Simulation summary

We ran r²SCAN on N-doped Σ3 (112)[1-10] symmetric tilt grain boundary of fcc Ir (most energetically favourable site, 1 impurity atom per 0.72 nm²) and found that its smallest N-Ir spacing around the N solute is 1.95 Å, its QTAIM charge of the N solute is -0.93 e and its Voronoi volume of the N solute is 10.8 Å3.
We ran r²SCAN on N at the coincidence interface of Ir(111) with O-terminated α-quartz SiO2(0001) (most stable site, one solute atom per 0.83 nm², matched at 13:4 surface cells, rotated by 13.9°, SiO2 strained by -0.4% and -0.4%) (remark: an idealized interface, with no sites tried inside the SiO2; the partner has distorted) and found that its smallest N-Ir spacing around the N solute is 1.84 Å, its QTAIM charge of the N solute is -0.80 e and its Voronoi volume of the N solute is 12.0 Å3.